DFT results

Mg4IrPtAl2 in P-6m2, under biaxial strain of +2% in the (0001) plane, other dimensions fixed; GGA-PBEsol; DOS within ~0.2 eV of EF 0.492 states/eV per atom; average in-plane normal stress (+ tensile, − compressive) 4.973 GPa
LiTiZr2O6 in I4/m, constrained to the LiTiPb2O6 lattice; MS2; DOS within ~0.2 eV of EF 0.259 states/eV per atom; spin polarization around the Fermi energy 92.66 %; maximum site-projected spin moment 0.364 Bohr magnetons
PrPd2In in Fm-3m; OFR2; DOS within ~0.2 eV of EF 2.038 states/eV per atom; mean Fermi speed 1.768 10⁵ m/s; spin polarization around the Fermi energy 71.77 %; maximum site-projected spin moment 1.879 Bohr magnetons
Ag7Cu in Fm-3m, constrained to the Pt7Cu lattice; r²SCAN; DOS within ~0.2 eV of EF 0.259 states/eV per atom
CsCl-type TiRu, under uniaxial strain of -0.75% in the [111] direction; SCAN; DOS within ~0.2 eV of EF 0.210 states/eV per atom; mean Fermi speed 7.694 10⁵ m/s; strain-induced change in total energy 0.928 meV per atom; tension-positive uniaxial stress -2.009 GPa
FeB-type TiB, under uniaxial strain of +1.5% in the [100] direction; r2SCAN+rVV10; DOS within ~0.2 eV of EF 0.453 states/eV per atom; strain-induced change in total energy 2.919 meV per atom; tension-positive uniaxial stress 5.958 GPa
AlB2N2Sb in Imm2; r²SCAN; DOS within ~0.2 eV of EF 0.174 states/eV per atom
ScV2 in P6/mmm; optPBE-vdW; DOS within ~0.2 eV of EF 1.026 states/eV per atom; mean Fermi speed 2.685 10⁵ m/s
fluorite-type TiH2, under uniaxial strain of +2% in the [110] direction; GGA-PBEsol; DOS within ~0.2 eV of EF 0.407 states/eV per atom; strain-induced change in total energy -2.494 meV per atom; tension-positive uniaxial stress -0.820 GPa
NiTe2 in Cmcm; HSE; DOS within ~0.2 eV of EF 0.480 states/eV per atom
Si2C3 in Imma, +2.4% biaxial strain in the (010) plane; r2SCAN+D3(BJ)-ATM (remark: doubtful: the k-mesh, or the interpolation on it, may be too coarse); DOS within ~0.2 eV of EF 0.214 states/eV per atom
Pt4NiAl2Ru3 in Amm2, constrained to the Pt4NiAl2Co3 lattice; HSE; DOS within ~0.2 eV of EF 0.657 states/eV per atom
Ta4C5 in I4/m; r²SCAN; DOS within ~0.2 eV of EF 0.339 states/eV per atom
A15 V3Sn, (111) biaxial strain, ε = -1.5%; HSE12s; DOS within ~0.2 eV of EF 0.839 states/eV per atom; strain-induced change in total energy 0.846 meV per atom; average in-plane normal stress (+ tensile, − compressive) -1.051 GPa
PdAl in P213; MS2; DOS within ~0.2 eV of EF 0.264 states/eV per atom
K2MgCoH6 in P-3m1, at p = 7.5 GPa; GGA-PBEsol; DOS within ~0.2 eV of EF 0.277 states/eV per atom
BiGe6As in R3m; r2SCAN+rVV10 (remark: doubtful); DOS within ~0.2 eV of EF 0.483 states/eV per atom
PbZn4Te5 in R-3m; HSE (remark: doubtful); DOS within ~0.2 eV of EF 0.166 states/eV per atom
Li2MoF6 in P312, -1.5% biaxial strain in the (0001) plane, other dimensions held; OFR2 (remark: doubtful: the cell isn't fully relaxed); DOS within ~0.2 eV of EF 0.835 states/eV per atom; spin polarization around the Fermi energy 100 %; maximum site-projected spin moment 1.695 Bohr magnetons; strain-induced change in total energy 2.800 meV per atom; average in-plane normal stress (+ tensile, − compressive) -2.155 GPa
YTaGe in I4/mmm; vdW-DF3-opt2; DOS within ~0.2 eV of EF 1.042 states/eV per atom
V7Si in I4/mmm; r²SCAN; DOS within ~0.2 eV of EF 1.285 states/eV per atom
1T-NbTe2 in P-3m1; rVV10; DOS within ~0.2 eV of EF 0.708 states/eV per atom; mean Fermi speed 4.148 10⁵ m/s
NbRuMo4 in Cmmm; MS-B86bl; DOS within ~0.2 eV of EF 0.860 states/eV per atom
1T-PdSe2, under uniaxial strain of +2.4% in the [0001] direction; GGA-PBEsol; DOS within ~0.2 eV of EF 0.412 states/eV per atom; mean Fermi speed 5.709 10⁵ m/s; strain-induced change in total energy 1.854 meV per atom; tension-positive uniaxial stress 1.323 GPa
Cr3Fe5 in Cmmm; r²SCAN (remark: doubtful); DOS within ~0.2 eV of EF 0.966 states/eV per atom; spin polarization around the Fermi energy -28.46 %; maximum site-projected spin moment 2.339 Bohr magnetons
rock-salt CeN, (111) biaxial strain, ε = -0.5%; LAK; DOS within ~0.2 eV of EF 1.207 states/eV per atom; mean Fermi speed 2.153 10⁵ m/s; strain-induced change in total energy 0.752 meV per atom; average in-plane normal stress (+ tensile, − compressive) -1.399 GPa
Sn2Te3 in R-3m, +1.2% biaxial strain in the (0001) plane; TM; DOS within ~0.2 eV of EF 0.531 states/eV per atom
PtNi4Al5 in P4/m; rMGGAC; DOS within ~0.2 eV of EF 0.377 states/eV per atom
Zn2Pd3Pt3 in Pmmm; HSE; DOS within ~0.2 eV of EF 0.618 states/eV per atom
Ir5CuAl4 in P4/mmm; r2SCAN-L; DOS within ~0.2 eV of EF 0.259 states/eV per atom
Sc5Pt4Ga in P4/mmm; HSE12s (remark: doubtful); DOS within ~0.2 eV of EF 0.356 states/eV per atom
Co4CuIn3 in P4/mmm; LDA; DOS within ~0.2 eV of EF 1.133 states/eV per atom; spin polarization around the Fermi energy -49.05 %; maximum site-projected spin moment 0.960 Bohr magnetons